DFT results

Compound & Symmetry & Case & Theory & Remark & Result \\
\hline
the reaction Al(CH3CH(CH2)CH3)3I* → Al(CH3CH(CH2)CH3)3* + I* on Al-terminated γ-TiAl(110) & - & - & rev-vdW-DF2 & this method puts whole depositions too far uphill & reaction energy (each species adsorbed separately) 0.02 eV \\
loss of H from the side group of cyclo[C(C(CH$_2$)(CH$_3$))CHCHC(CH$_3$)CHCH]* to the surface, giving cyclo[C(C(CH)(CH$_3$))CHCHC(CH$_3$)CHCH]* + H*, on Ru(0001) & - & - & optB88-vdW//rev-vdW-DF2 & not checked against measurements & reaction energy (each species adsorbed separately) -0.15 eV \\
stepped 4H-SiC(0001) surface with bilayer steps, H-terminated except at the reaction site & - & reaction SiH3* → SiH2* + H* (decomposition of an adsorbed fragment; the group's H moves to a surface C atom that is two bonds from its site) at two neighbouring atoms of a step's edge (C-SiH3 and bare C), 2.62 nm² cell & r2SCAN+rVV10 & - & length of the new H-C bond in the product 1.10 Å \\
free-standing (0001) film of 4 cation layers cut from layered hexagonal (P63/mmc) AlN & - & indexed on a 3.3 × 3.3 × 4.1 Å cell, bare & r2SCAN+rVV10 & not checked against measurements & mean bond length in cation layer 1 (counted from the surface, mean of both faces) 1.922 Å; mean bond length in cation layer 2 (counted from the surface, mean of both faces) 1.945 Å \\
zinc–molybdenum neutral-atom pair in isolation & - & lowest electronic state found, relative to the separate atoms & scalar-relativistic PBE0 & not checked against measurements & interaction energy (0.3 Å apart) 8045.2 eV; interaction energy (0.35 Å apart) 5416.9 eV; interaction energy (0.4 Å apart) 3750.9 eV; interaction energy (0.45 Å apart) 2676.8 eV; interaction energy (0.5 Å apart) 1971.5 eV; interaction energy (0.6 Å apart) 1056.7 eV \\
amorphous InGaZnO_x (In/Ga/Zn molar ratio 1/2/1) & - & Zn atom (bonded to 4 O; to 5 O without the defect; 2.47 Å from the defect) at an O vacancy (charge 0; the missing O was bonded to 1 In, 2 Ga and 1 Zn; nearest metals Ga at 1.6 Å, In at 1.7 Å, Ga at 2.1 Å, Zn at 2.5 Å and Zn at 3.6 Å) & HSE06 on r2SCAN geometries & such values missed their lab check; a learned potential made the glass & quadrupole coupling C_Q of ⁶⁷Zn 25.4 MHz \\
Ta$_2$O$_5$ in the amorphous state & - & reaction Ta-O + H2O → Ta-OH + H-O of one molecule with one Ta-O bond, at one 2.05 Å bond picked as typical, with the attacked Ta bonded to 6 O, and the leaving O to 3 Ta at angles of 108° and 124° to the bond & r2SCAN+rVV10 & a learned potential made the glass; other bonds change too & zero-point correction to the energy of the molecule beside the bond before it reacts (relative to the free gas and the empty glass) 0.13 eV \\
bare Cu(111) & - & bis(ethylcyclopentadienyl)ruthenium adsorbed on a full inhibitor layer of HCOOH (bound by HCOOH → CHO2* + ½ H2; 6.7 per nm²), 1.48 nm² cell, gas at 10 Pa & transition-state theory on optB88-vdW//r2SCAN+rVV10 & not checked against measurements; with estimated vibrations & log10 of the equilibrium fractional coverage by the intact molecule, ignoring reactions (250 °C) -4.1 \\
diamond cubic silicon & Fd$\bar{3}$m, #227 & Ta at a substitutional site, charge 0, spin 1/2, about D2d symmetry, nucleus: Si with 4 Si at 2.35 to 2.36 Å, 3.88 Å from the atom with the most spin, mean of 4 alike & DD-PBE0 on HSE06 geometries & the isotropic part lacks core polarization & isotropic ²⁹Si hyperfine coupling a -0.87 MHz; axial ²⁹Si hyperfine coupling b (A∥ = a + 2b) 0.15 MHz \\
oxygen vacancy near the a-Al$_2$O$_3$/a-InGa$_3$Zn$_2$O$_8$ interface & - & 0.3 Å into the amorphous InGa3Zn2O8 from interface 1, at a site bonded to 1 Al + 1 Ga + 1 Zn, Fermi level at the VBM of amorphous InGa3Zn2O8, against O2 molecules & hybrid DFT (HSE06) & one site in one model; not checked against measurements & formation energy (charge 0) 3.31 eV \\
Si-terminated bare CoSi$_2$(111) surface (outermost trilayer Si-Co-Si) & - & N atom (bonded to 2 C and Sn, and to Si of the surface; N-C 1.46 to 1.47 Å, N-Sn 2.46 Å, N-surface Si 1.86 Å; one of 2 alike) of intact adsorbed Sn(NMe2)4, coverage 0.91 per nm² & RPBE ΔSCF on r2SCAN+rVV10 geometries & not checked against measurements; partly dissociated, with a bond stretched by over 18%; at best metastable, as a reacted form is lower & core-level N 1s binding-energy shift (relative to N bonded to 2 C and Sn in gaseous Sn(NMe2)4, after adding the adsorbate-free surface's work function) 0.27 eV \\
amorphous InGaZnO_x (In/Ga/Zn molar ratio 3/1/2) & - & In atom (bonded to 5 O at 2.01 to 2.15 Å), defect-free, quenched sample 1 & LAK on r2SCAN geometries & such values missed their lab check, which had only other elements; a learned potential made the glass & quadrupole coupling C_Q of ¹¹⁵In 130 MHz \\
the reactant complex of the gas-phase abstraction Ru(C2H5)Cp(CO)2 + CH3 → Ru(C2H4)Cp(CO)2 + CH4 & - & doublet & ωB97X-D3(BJ) & - & entropy at 298 K and 1 bar relative to the separated reactants -97.5 J/(mol K); total Hirshfeld charge on the first reactant's atoms -0.01 e; net spin population on the first reactant's atoms 0.04 \\
Ga$_2$O$_3$ in the amorphous state & - & O atom (bonded to 3 Ga; 2.55 Å from the defect) at interstitial H (charge -1; as H on metal; nearest metals Ga at 1.6 Å, Ga at 1.9 Å, Ga at 2.8 Å, Ga at 2.9 Å and Ga at 2.9 Å) & LAK on r2SCAN geometries & such values missed their lab check; a learned potential made the glass; usually not the lowest form at this charge & quadrupole coupling C_Q of ¹⁷O 5.69 MHz \\
tetragonal (P42/nmc) ZrO$_2$:Gd with Gd at a cation-site fraction of 6.25% and compensating V_O at an O-site fraction of 1.56% & - & clamped to the polar phase's (111) plane at +2% biaxial strain, in its own lowest orientation, one quasi-random Zr30Gd2O63 cell & r2SCAN+rVV10 & not checked against measurements; the tetragonal cell is distorted, and is tetragonal only on average & mean optical permittivity 4.99 \\
strontium–tin neutral-atom pair in isolation & - & lowest electronic state found, classical scattering by the repulsive part of the potential, by centre-of-mass energy & scalar-relativistic LDA & not checked against measurements & momentum-transfer cross section (at 100 eV) 5.33 Å²; momentum-transfer cross section (at 300 eV) 3.28 Å²; momentum-transfer cross section (at 1000 eV) 1.82 Å²; momentum-transfer cross section (at 3000 eV) 0.962 Å² \\
SiO$_2$/GaN (polar faces) & - & N atom (bonded to 4 Ga at 1.94 to 1.95 Å; 5.9 Å into the GaN from the interface at the N face (000-1) of GaN) in a stack & HSE06 ΔSCF & atoms' shifts narrowly missed their lab check; one small model of the interface & core-level N 1s binding-energy shift (relative to the mean line inside the GaN) -0.02 eV \\
AlMe2(OiPr) adsorbed on bare α-quartz SiO2(0001), closed by siloxane bridges & - & coverage 0.70 per nm², intact & r2SCAN+rVV10 & - & net Bader charge on the adsorbate 0.06 e; vacuum level shift on adsorption -0.45 eV \\
pre-reactive complex of MoO$_2$F$_2$ and HCHO in their gas-phase addition to form Mo(HCOO)(OH)F$_2$ & - & singlet & r2SCAN-D4//ωB97X-D3(BJ) & not checked against measurements & enthalpy at 298 K relative to the separated reactants -46.1 kJ/mol \\
(0001) surface of wurtzite CoO bearing 5.7 bridging OH groups per square nanometre, representing cobalt native oxide & - & reaction O-H* + SiMe3(NMe2) → O-SiMe3* + HNMe2 (SiMe3(NMe2) = (dimethylamino)trimethylsilane), 1.40 nm² cell, gas at 10 Pa & transition-state theory on rev-vdW-DF2//r2SCAN+rVV10 & this method missed its lab check on sticking probabilities; a lower path may exist; the saddle may be that of another motion; this method nearly closes the oxide's gap; with estimated vibrations & Arrhenius activation energy of the reaction from the adsorbed state (250 °C) 0.78 eV; log10 of the rate constant of the reaction from the adsorbed state in s⁻¹ (250 °C) 3.6; log10 of the reverse rate constant in s⁻¹ (250 °C) 2.5; log10 of the reaction probability per collision (250 °C) -8.4 \\
one Ir atom on free-standing monolayer 1H-NbS2 with two S vacancies, one in each face and as close as they can be & - & - & r2SCAN+rVV10 on rev-vdW-DF2 geometries & not checked against measurements; leaving the opening costs more; noisy, as this method makes the sheet falsely magnetic & barrier to pass through the sheet from where it lands 1.60 eV \\
bare RuAl(110) surface & - & surface Al atom (bonded to 6 Ru and 4 Al, and to Br of the adsorbate; 0.1 Å below the adsorbate-free surface's top heavy atom) beside reacted HBr (split into Br (on Al and Ru) and H (on Ru)), coverage 1.00 per nm² & RPBE ΔSCF on r2SCAN+rVV10 geometries & its lab check passed, but had no case like this; other products may be lower & core-level Al 2p3/2 binding-energy shift (relative to the substrate's own line) 0.84 eV \\
amorphous InGaZnO_x (In/Ga/Zn molar ratio 2/2/1) & - & O atom (bonded to 2 In and 2 Zn; 3.15 Å from the defect) at interstitial H (charge -1; as a hydroxyl; nearest metals Zn at 2.5 Å, In at 2.6 Å, In at 2.6 Å, Zn at 2.9 Å and Ga at 3.0 Å) & LAK on r2SCAN geometries & such values missed their lab check; a learned potential made the glass; metals trap two of the electrons, and in HSE06 such forms are almost never as stable as charge +1; includes a lasting rearrangement of the glass & quadrupole coupling C_Q of ¹⁷O 2.95 MHz \\
perovskite SrTiO3 with 1 Y for Sr and 1 Al for Ti in 8 formula units & - & one quasi-random cell, stress-free, space group P1 & DD-PBE0 on r2SCAN+rVV10 geometries & not checked against measurements & calculated band gap 3.67 eV \\
CCCHCHCC adsorbed on NiAl(110) exposing both Al and Ni atoms & - & - & optB88-vdW//rev-vdW-DF2 & the same calculation in rev-vdW-DF2 missed its lab check & formation energy (against CH4(g) and H2(g)) 8.87 eV \\
molecular O$_2$ trapped interstitially in an amorphous In/Ga/Zn oxide, In:Ga:Zn = 1:1:2 & - & at a site beside a void where it rests at charge 0 as a triplet O2 molecule, with O bonded to no metal, and O bonded to no metal, Fermi level at the conduction band minimum, against O2 gas & DD-PBE0 & a learned potential made the glass; not checked against measurements, and a related check on crystals missed; without dispersion; one site in one model; includes a lasting rearrangement of the glass & formation energy (charge -2) -1.63 eV \\
gaseous Sn(OH)3⁻ & - & singlet, anion of: trihydroxotin & ωB97X-D3(BJ) & - & Hirshfeld charge on the Sn atom 0.17 e; Hirshfeld charge on each hydroxo ligand -0.39 e \\
gas-phase dissociative electron attachment e⁻ + Nb(NtBu)(OH)2 → Nb(NtBu)(OH)⁻ + OH & - & - & ωB97M-V//ωB97X-D3(BJ) & not checked against measurements; a ground state's spin is unsure & thermochemical threshold energy at 0 K 4.51 eV \\
initially bare Al(111), after adsorbing 14.5 Br per nm² & - & 0.83 nm² cell & RPBE//r2SCAN+rVV10 & a rebuilt layer, which a real surface needn't reach; r2SCAN+rVV10 missed its lab check on level shifts & work function 5.74 eV; change in work function from the unmodified surface 1.72 eV \\
aqueous cleavage of the Si-O bond of Si(OH)-O at a corner of the prism Si6O9, on the edge between its two triangles, whose other corners bear H (a cluster model of SiO2) by OH⁻ & - & 3 further explicit waters, etchant at 1 mol/L, associative path & ωB97M-V/SMD//B3LYP-D4 & this method missed its lab check & Gibbs energy barrier at 25 °C (largest rise from the reactants or any minimum reached first) 67.2 kJ/mol; log10 of the Eyring rate per bond in s⁻¹ (25 °C, 1 mol/L of etchant) 1.0; log10 of the second-order Eyring rate constant per bond in L mol⁻¹ s⁻¹ (25 °C, dilute limit) 6.3 \\
InGaZnO$_4$ in the amorphous state & - & O atom (bonded to 1 In and 2 Ga; 2.76 Å from the defect) at an O vacancy holding one H (charge +1; as H on metal; the missing O was bonded to 1 In, 1 Ga and 2 Zn; nearest metals Ga at 1.9 Å, Zn at 2.3 Å, Zn at 2.4 Å, In at 2.5 Å and Zn at 3.2 Å) & DFT (r2SCAN) & such values missed their lab check; a learned potential made the glass & quadrupole coupling C_Q of ¹⁷O 6.18 MHz; field-gradient asymmetry η 0.57 \\
oxidative addition Co(CH$_2$CHCH$_2$)(CO)$_2$(g) + NH$_3$(g) → CoH(CH$_2$CHCH$_2$)(NH$_2$)(CO)$_2$(g) & - & - & transition-state theory with Eckart tunneling on ωB97M-V//ωB97X-D3(BJ) & this method missed its lab check on rates; may be far slower at low pressure & log10 of the rate constant in cm³ molecule⁻¹ s⁻¹ (100 °C, high-pressure limit) -33.8; log10 of the rate constant in cm³ molecule⁻¹ s⁻¹ (200 °C, high-pressure limit) -29.5; log10 of the rate constant in cm³ molecule⁻¹ s⁻¹ (300 °C, high-pressure limit) -26.7; log10 of the rate constant in cm³ molecule⁻¹ s⁻¹ (400 °C, high-pressure limit) -24.6 \\